* hexagonal Na3P (P63/mmc, no. 194): HSE06 + spin-orbit coupling relaxation-time-normalized electrical conductivity of the undoped crystal parallel to the a axis at 600 K 0.00022 ×10¹⁸ per Ω m s, relaxation-time-normalized electrical conductivity of the undoped crystal parallel to the a axis at 900 K 0.013 ×10¹⁸ per Ω m s, undoped electrical conductivity over relaxation time along the c axis at 600 K 0.00023 ×10¹⁸ per Ω m s, undoped electrical conductivity over relaxation time along the c axis at 900 K 0.014 ×10¹⁸ per Ω m s
* K2Mn(SO4)2·2H2O (P-1, no. 2): r²SCAN+U rms vibrational amplitude of potassium along a single axis at T = 298 K 0.142 Å, rms vibrational amplitude of manganese along a single axis at T = 298 K 0.109 Å, rms vibrational amplitude of hydrogen along a single axis at T = 298 K 0.189 Å, rms vibrational amplitude of sulfur along a single axis at T = 298 K 0.104 Å, rms vibrational amplitude of oxygen along a single axis at T = 298 K 0.134 Å
* MgCd4Te5 (I-4m2, no. 119), mobile holes (h⁺): HSE06 + spin-orbit coupling peak relaxation-time-normalized power factor at 300 K 5.5 ×10¹⁰ W/(m K² s), peak relaxation-time-normalized power factor at 600 K 13 ×10¹⁰ W/(m K² s), peak relaxation-time-normalized power factor at 900 K 23 ×10¹⁰ W/(m K² s)
* BaCu2O2 (I41/amd, no. 141): r²SCAN temperature coefficient of the conduction band edge at 300 K (fixed lattice) 0.03 meV/K, fixed-lattice zero-point renormalisation of the conduction band edge -38 meV, CBM renormalization at 300 K without thermal expansion -22 meV
* CuAu-ordered Ga2AsP (P-4m2): r²SCAN vibrational free energy F_vib at T = 50 K 40 meV atom⁻¹, vibrational free energy F_vib at T = 100 K 37 meV atom⁻¹, vibrational free energy F_vib at T = 200 K 21 meV atom⁻¹, vibrational free energy F_vib at T = 298 K -4 meV atom⁻¹, vibrational free energy F_vib at T = 600 K -122 meV atom⁻¹, vibrational free energy F_vib at T = 1000 K -338 meV atom⁻¹
* Sr2AgCuS2F2 (P-4m2, no. 115): r²SCAN (remark: has imaginary modes) wavenumber of the most imaginary phonon mode -66 cm-1, maximum phonon wavenumber 389 cm-1, highest zone-center longitudinal optical phonon frequency 389 cm-1
* Rh2WO6 (P42/mnm, no. 136), conduction electrons: HSE06 + spin-orbit coupling 900 K Seebeck coefficient when doped to 1e+18 carriers per cubic centimeter -608 μV K⁻¹, 900 K Seebeck coefficient when doped to 1e+19 carriers per cubic centimeter -427 μV K⁻¹, 900 K Seebeck coefficient when doped to 1e+20 carriers per cubic centimeter -245 μV K⁻¹, 900 K Seebeck coefficient when doped to 1e+21 carriers per cubic centimeter -137 μV K⁻¹
* La2Zr2O5S2 (I4/mmm, no. 139), mobile holes (h⁺): r²SCAN + spin-orbit coupling 900 K Seebeck coefficient when doped to 1e+18 carriers per cubic centimeter 713 μV K⁻¹, 900 K Seebeck coefficient when doped to 1e+19 carriers per cubic centimeter 516 μV K⁻¹, 900 K Seebeck coefficient when doped to 1e+20 carriers per cubic centimeter 323 μV K⁻¹, 900 K Seebeck coefficient when doped to 1e+21 carriers per cubic centimeter 167 μV K⁻¹
* protoenstatite (MgSiO3), at 600 K: r²SCAN median v_g (heat carriers, highest-κ direction) 3.4 km s⁻¹, median lifetime of heat-carrying phonons along the direction of highest thermal conductivity 0.88 ps
* AgSb5O13 (Cmcm, no. 63), at 300 K: r²SCAN cubic anharmonic force as a percentage of the harmonic force at classical thermal displacements 14, four-phonon percentage of the total scattering rate of heat-carrying phonons 17, Wigner coherence term as a percentage of total κ_L 14
* filled skutterudite CeRu4P12, at 600 K: r²SCAN frequency at which the normalised accumulated lattice thermal conductivity reaches 50% 111 cm-1, frequency at which the normalised accumulated lattice thermal conductivity reaches 90% 215 cm-1
* Ca2NiIrO6 (P21/c, no. 14): r²SCAN+U and HSE06 clamped-ion dielectric permittivity ε(∞) 6.30, lattice contribution to the permittivity ε_latt 10.8, refractive index 2.51, optical birefringence 0.068, reflectance R (hν < E_g) 0.185, clamped-ion polarisability 17.3 Å³ per formula unit